Formula	Case	Theory	Remark	Result
Cu_ad on free-standing ML 2H-WSe₂	-	r²SCAN+rVV10	not checked against measurements	binding energy of the free neutral atom to the sheet (positive if bound) 1.33 eV
PtF₆(ad) + SiH₃(ad) → PtF₅(ad) + SiH₃F(ad) on PtSi(011) (Si termination, b < a < c)	-	RPBE//rev-vdW-DF2	no saddle, as the path falls straight to the products; further bonds break past the saddle	Ea along the proposed path (from separately adsorbed reactants) 0.70 eV
gas-phase ion-pair dissociation e⁻ + SbOF₂ → SbOF⁺ + F⁻ + e⁻	-	PBE0-D3(BJ)//ωB97X-D3(BJ)	not checked against measurements	thermodynamic threshold energy at 0 K 10.05 eV
gaseous Ag(PF3)	name: (trifluorophosphine)silver	B2GP-PLYP-D3(BJ)//ωB97X-D3(BJ)	not checked against measurements	vertical IP 7.05 eV; adiabatic ionisation energy 6.46 eV; vertical electron affinity 1.17 eV; adiabatic electron affinity (EA_a) 1.48 eV; anion VDE 1.61 eV
clean (100) surface of Si₀.₅Ge₀.₅ with a p(2×2) arrangement of buckled dimers	recoil ejection of Si from the surface, kick 50° from the outward normal at a random open azimuth to the Si atom, which has 3 Si-Ge bonds to the surface and lies 0.88 Å below the highest atom, 1.22 nm² cell at 0 K, one trajectory after a recoil of 7.029 eV	r²SCAN molecular dynamics	-	maximum attractive force on the departing Si atom 2.00 eV/Å; Si height change z − z0 at the peak restoring force 1.77 Å; trajectory angle to the surface normal upon detachment of the silicon 62 °; in-plane kinetic energy of Si on leaving the surface 0.80 eV; Ek(slab) when the Si gets clear of the surface 0.33 eV; maximum displacement magnitude among slab atoms when the Si recoil has just cleared the surface 0.59 Å
Sc-doped wurtzite GaN with Sc on 50% of cation sites, confined to alternate (0001) planes	no external stress, supercell composition Ga₂₄Sc₂₄N₄₈	DFT-LDA	not checked against measurements	kt^2 11.1 %
nitrogen substituting for oxygen in amorphous gallium zinc oxide with Ga:Zn = 5:1	at an O site with original Ga–O bonds of 1.90 and 1.92 Å and Zn–O bonds of 2.01 and 2.12 Å	HSE06 hybrid DFT	a learned potential made the glass; not checked against measurements, and a related check on crystals missed; a single hole may be bound too weakly; one site in one model	defect correlation energy U_eff -0.41 eV
aluminum antimonide (AlSb)	P in an interstitial position (Pᵢ), atoms exchanged with reservoirs of the pure elements	rev-vdW-DF2 with HSE06 band edges	a lower state may be missing; not checked against measurements	formation energy (EF = Eg/2) 2.16 eV; ground-state defect charge for EF − EV = Eg/2 -1 e